Calculated properties

harmonic transition-state theory on optB88-vdW//rev-vdW-DF2 predicts that the reaction Co(CO)4* → Co(CO)3* + CO* on Si-terminated CoSi2(111) precovered with 5.4 Co per nm² (1.12 nm² cell) (remark: the same calculation in rev-vdW-DF2 missed its lab check on clean surfaces' barriers; the program warned about an electronic state; no saddle, as the path falls straight to the products; may be too fast, as any rise to the separated fragments isn't counted) has a log10 of the probability of reaction per surface impingement from the gas at 300 °C of 0.0.